Computed values

r2SCAN+U predicts that Fe3Cr3O8 (space group Pmma, orthorhombic) has a bipolar splitting of 1.22 eV.
r2SCAN predicts that Li2Mn3S4 (space group I-42m) has a bipolar splitting of 0.00 eV.
r2SCAN+U predicts that Co2MnFe2SnO8 (space group C2/m, monoclinic) has a bipolar splitting of 0.74 eV.
r2SCAN+U predicts that Li3Co2RuO6 (space group C2/m, monoclinic) has a bipolar splitting of 0.00 eV.